Simulation summary

LaSm$_{3}$N$_{4}$ [No. 221], under uniaxial strain of -2.4% in the [110] direction / HISS / net spin moment 1.88 Bohr magnetons per atom